Simulation summary

NbMoTe4 (P-3m1) / rev-vdW-DF2 / computed band gap: 0.00 eV